Computed values

| crystal | symmetry | system | functional | (110) out-of-plane strain [%] |
|---|---|---|---|---|
| CoPd2Ni | P4/mmm, No. 123 | +1.5% biaxial strain parallel to (110) | DFT (PBE) | -1.146 |
| InGa2P3 | I-4m2, No. 119 | +0.75% biaxial strain parallel to (110) | DFT (PBEsol) | -0.741 |
| RhPt | P4/mmm, No. 123 | -1.6% biaxial strain parallel to (110) | DFT (PBEsol) | 1.762 |
| tetragonal PbTiO3 | P4mm, No. 99 | -1.2% biaxial strain parallel to (110) | DFT (PBE) | 0.519 |
| TiVO4 | I-4m2, No. 119 | -1% biaxial strain parallel to (110) | DFT (PBEsol) | 1.039 |
| ordered Hg0.5Zn0.5Al3 | P4/mmm, No. 123 | +1.2% biaxial strain parallel to (110) | r2SCAN meta-GGA | -1.025 |
| Sr2RuO2S2 | I4/mmm | +0.75% biaxial strain in the (110) plane | DFT (PBEsol) | -0.257 |
| chalcopyrite CuInTe2 | - | +0.75% biaxial strain parallel to (110) | DFT (PBE) | -0.550 |
| Ga4N2PAs | I-42m, No. 121 | +3% biaxial strain parallel to (110) | r2SCAN meta-GGA | -1.462 |
| MoB | I4_1/amd, No. 141 | -3.6% biaxial strain parallel to (110) | DFT-LDA | 2.131 |
| ZrNbN2 | P4/mmm | -1.2% biaxial strain in the (110) plane | DFT (PBE) | 0.616 |
| ordered Hf0.25Ti0.25Zr0.5O2 | I-42m, No. 121 | +0.75% biaxial strain parallel to (110) | DFT (PBE) | -0.984 |
| ordered Ba0.5Sr0.5TiO3 | P4/mmm, No. 123 | +2.4% biaxial strain parallel to (110) | DFT (PBEsol) | -1.519 |
| Ba3Si4 | P42/mnm | +0.75% biaxial strain in the (110) plane | DFT (PBEsol) | -0.597 |
| CoCu2 | I4/mmm, No. 139 | +2% biaxial strain parallel to (110) | DFT (PBEsol) | -3.047 |
| Na3Cl2Br | I4/mmm, No. 139 | +3% biaxial strain parallel to (110) | DFT (PBEsol) | -1.182 |
| LaYSc2O6 | I-42m, No. 121 | +1% biaxial strain parallel to (110) | DFT (PBEsol) | -0.813 |
| K2NiF4-type La2CoO4 | - | -2% biaxial strain parallel to (110) | DFT (PBE) | 2.260 |
| LaRhGe3 | I4mm, No. 107 | +3% biaxial strain parallel to (110) | r2SCAN meta-GGA | -2.239 |
| HfZrTiSiO8 | I-4m2, No. 119 | +1% biaxial strain parallel to (110) | DFT (PBE) | -1.172 |
| BaMn2As2 | I4/mmm, No. 139 | +1% biaxial strain parallel to (110) | DFT (PBEsol) | -0.584 |
| ordered W0.5Mo0.5O3 | P4/nmm, No. 129 | +0.5% biaxial strain parallel to (110) | DFT (PBEsol) | -0.005 |
| Ti4Co5Ni | P4/mmm, No. 123 | -1% biaxial strain parallel to (110) | DFT (PBEsol) | 0.824 |
| K3NbO8 | I-42m, No. 121 | -2% biaxial strain parallel to (110) | DFT (PBEsol) | 1.713 |
| ordered Zr0.75Ti0.25O2 | I-42m, No. 121 | +2% biaxial strain parallel to (110) | DFT (PBEsol) | -2.574 |
| Sr2AlTaO6 | P4/mmm, No. 123 | +1.5% biaxial strain parallel to (110) | r2SCAN meta-GGA | -0.879 |
| ordered Sn0.5Ge0.25Si0.25O2 | I-4, No. 82 | +0.8% biaxial strain parallel to (110) | DFT (PBEsol) | -0.768 |
| tetragonal SrRuO3 | I4/mcm, No. 140 | +1.5% biaxial strain parallel to (110) | r2SCAN meta-GGA | -0.895 |
| Cr3Mn3Zn2C2 | P-4m2 | -0.75% biaxial strain in the (110) plane | DFT (PBE) | 0.705 |
| ordered Ba0.5Ca0.5NbO3 | P4/mmm, No. 123 | -0.75% biaxial strain parallel to (110) | DFT (PBEsol) | 0.711 |
| D023 HfAl3 | I4/mmm, No. 139 | +3% biaxial strain parallel to (110) | r2SCAN meta-GGA | -0.904 |
| Cs2RbF3 | I4/mmm, No. 139 | -1.2% biaxial strain parallel to (110) | DFT (PBE) | 0.781 |